reaction Rh(EtCp)(chd)* → Rh(chd)* + (EtCp)* on Rh(111) precovered with 7.6 CO per nm², 1.57 nm² cell, chd: 1,3-cyclohexadiene by RPBE//rev-vdW-DF2 (remark: a lower path may have been missed; DFT didn't follow the whole path; the reactant is unbound in this method, so this means little) → transition-state energy relative to the adsorbed reactant 0.60 eV
zinc-blende indium monophosphide [F-43m, cubic], Ru at the In position (RuIn), ground-state structure at each charge state q by hybrid DFT (HSE06) → change in charged-state formation energy at EF = VBM, q = +1, hydrostatic ΔV/V = -1.5% -106 meV, change in charged-state formation energy at EF = VBM, q = +1, hydrostatic ΔV/V = +1.5% 102 meV, formation energy shift for q = +1 at EF = EV under -2% in-plane biaxial strain on (001), energetically preferred orientation -60 meV, formation energy shift for q = +1 at EF = EV under +2% in-plane biaxial strain on (001), energetically preferred orientation 253 meV, formation energy at -1% strain under [110] uniaxial stress relative to the unstrained crystal, charge state +1, energetically most favourable orientation, Fermi level at the valence band maximum 19 meV, formation energy at +1% strain under [110] uniaxial stress relative to the unstrained crystal, charge state +1, energetically most favourable orientation, Fermi level at the valence band maximum 64 meV
monoclinic hafnium(IV) oxide [P21/c, monoclinic], Lu–Nb complex (LuHf–NbHf), charge +1, spin 1/2, about C1 symmetry, nucleus: Nb with 7 O at 1.89 to 2.25 Å, part of the defect, 3.7 Å from the atom with the most spin by r²SCAN on HSE06 geometries (remark: transition-metal guests' couplings missed their lab check; in a test radical the isotropic part was over 25% off the all-electron value) → isotropic HFCC of niobium-93 -2.45 MHz, axial part (A∥ − A_iso)/2 of the niobium-93 hyperfine tensor 0.25 MHz
non-crystalline In–Ga–Zn oxide with [In]:[Ga]:[Zn] = 2:1:3, Zn atom (bonded to 4 O; to 5 O without the defect; 2.04 Å from the defect) at an O vacancy (charge 0; the missing O was bonded to 1 In and 3 Zn; nearest metals In at 1.4 Å, Zn at 1.9 Å, Zn at 2.0 Å, Zn at 2.2 Å and Zn at 3.2 Å) by DFT (r2SCAN) (remark: such values missed their lab check; a learned potential made the glass) → QCC C_Q for Zn-67 22.7 MHz, EFG tensor asymmetry 0.13